formula  symmetry  functional  result
La₃GaOS₅  Pnma  DFT (r2SCAN)  closest Ga–S contact distance 2.22 angstrom; closest La–O contact distance 2.41 angstrom; closest La–S contact distance 2.88 angstrom
Ho(SeO3)F  P21/c  DFT (r2SCAN)  closest Se–O contact distance 1.68 angstrom; closest Ho–F contact distance 2.18 angstrom
W3MoSe4S4  P-6m2  r2SCAN+rVV10  closest W–S contact distance 2.42 angstrom; closest Mo–Se contact distance 2.51 angstrom; closest W–Se contact distance 2.52 angstrom
gamma-manganese tetraphosphide  -  DFT (r2SCAN)  shortest P–P bond length 2.18 angstrom; closest Mn–P contact distance 2.20 angstrom
Nd₂Be₂SiO₇  P-42₁m  DFT (r2SCAN)  closest Be–O contact distance 1.57 angstrom; closest Si–O contact distance 1.64 angstrom; closest Nd–O contact distance 2.35 angstrom
Sr₂Cu₂Zn  Immm  DFT (r2SCAN)  closest Cu–Zn contact distance 2.47 angstrom; closest Sr–Cu contact distance 3.24 angstrom
chromium arsenate  Imma  r2SCAN+U  closest As–O contact distance 1.65 angstrom; closest Cr–O contact distance 1.96 angstrom
Sr₂CuGe₂O₇  P-42₁m  DFT (r2SCAN)  closest Ge–O contact distance 1.72 angstrom; closest Cu–O contact distance 1.92 angstrom; closest Sr–O contact distance 2.60 angstrom
Cu₂CdSiTeSe₃  Cm  DFT (r2SCAN)  closest Si–Se contact distance 2.31 angstrom; closest Cu–Se contact distance 2.42 angstrom; closest Si–Te contact distance 2.52 angstrom; closest Cd–Se contact distance 2.66 angstrom
Ti2CN  P4/mmm  DFT (r2SCAN)  closest Ti–C contact distance 2.14 angstrom; closest Ti–N contact distance 2.14 angstrom
HgCdS₂  P-4m2  r2SCAN+rVV10  closest Cd–S contact distance 2.53 angstrom; closest Hg–S contact distance 2.55 angstrom
BiMgVO₅  P2₁/c  DFT (r2SCAN)  closest V–O contact distance 1.68 angstrom; closest Mg–O contact distance 2.03 angstrom; closest Bi–O contact distance 2.14 angstrom
hexavanadium tridecaoxide  Cm  r2SCAN+U  closest V–O contact distance 1.64 angstrom
AgCuAl₂Te₄  I-42m  r2SCAN+rVV10  closest Cu–Te contact distance 2.56 angstrom; closest Al–Te contact distance 2.65 angstrom; closest Ag–Te contact distance 2.74 angstrom
NaOsO3  Pnma  DFT (r2SCAN)  closest Os–O contact distance 1.94 angstrom; closest Na–O contact distance 2.29 angstrom
BeCdGe₂As₄  I-4  DFT (r2SCAN)  closest Be–As contact distance 2.30 angstrom; closest Ge–As contact distance 2.43 angstrom; closest Cd–As contact distance 2.59 angstrom
Pb2Ti4O9F2  C2/m  DFT (r2SCAN)  closest Ti–O contact distance 1.76 angstrom; closest Ti–F contact distance 2.29 angstrom; closest Pb–F contact distance 2.42 angstrom
SrIrF₆  R-3  DFT (r2SCAN)  closest Ir–F contact distance 1.94 angstrom; closest Sr–F contact distance 2.44 angstrom
TiSnO4  I-4m2  DFT (r2SCAN)  closest Ti–O contact distance 1.97 angstrom; closest Sn–O contact distance 2.01 angstrom
CaCu₃Ga₂Sb₂O₁₂  Pn-3  DFT (r2SCAN)  closest Cu–O contact distance 1.97 angstrom; closest Ga–O contact distance 1.98 angstrom; closest Sb–O contact distance 1.99 angstrom; closest Ca–O contact distance 2.63 angstrom
AlCr₄Se₈  F-43m  DFT (r2SCAN)  closest Al–Se contact distance 2.41 angstrom; closest Cr–Se contact distance 2.47 angstrom
RbSc(SO4)2  P-3m1  DFT (r2SCAN)  closest S–O contact distance 1.45 angstrom; closest Sc–O contact distance 2.07 angstrom; closest Rb–O contact distance 3.13 angstrom
Ni2FePdO6  R3  r2SCAN+U  closest Fe–O contact distance 1.96 angstrom; closest Ni–O contact distance 1.98 angstrom; closest Pd–O contact distance 2.00 angstrom
CeB4O6(OH)2Cl  Cc  r2SCAN+U  closest H–O contact distance 0.97 angstrom; closest B–O contact distance 1.35 angstrom; closest H–Cl contact distance 2.29 angstrom; closest Ce–O contact distance 2.48 angstrom
MgInAlSe4  I-4  r2SCAN+rVV10  closest Al–Se contact distance 2.39 angstrom; closest Mg–Se contact distance 2.57 angstrom; closest In–Se contact distance 2.59 angstrom
SmMoO₄F  P2₁/c  DFT (r2SCAN)  closest Mo–O contact distance 1.73 angstrom; closest Sm–F contact distance 2.27 angstrom
LaPdP  P6₃/mmc  DFT (r2SCAN)  closest Pd–P contact distance 2.47 angstrom; closest La–Pd contact distance 3.18 angstrom
Cd₂BeO₃  Cmc2₁  DFT (r2SCAN)  closest Be–O contact distance 1.64 angstrom; closest Cd–O contact distance 2.18 angstrom
rubidium barium phosphate  Pnma  DFT (r2SCAN)  closest P–O contact distance 1.55 angstrom; closest Ba–O contact distance 2.74 angstrom; closest Rb–O contact distance 2.90 angstrom
AgNbS₃  Cmcm  DFT (r2SCAN)  closest Ag–S contact distance 2.43 angstrom; closest Nb–S contact distance 2.54 angstrom
RbNbO(AsO₄)Cl  P4/nmm  DFT (r2SCAN)  closest As–O contact distance 1.68 angstrom; closest Nb–O contact distance 1.71 angstrom; closest Nb–Cl contact distance 2.68 angstrom; closest Rb–O contact distance 3.14 angstrom
strontium molybdate  P2₁/c  DFT (r2SCAN)  closest Mo–O contact distance 1.76 angstrom; closest Sr–O contact distance 2.56 angstrom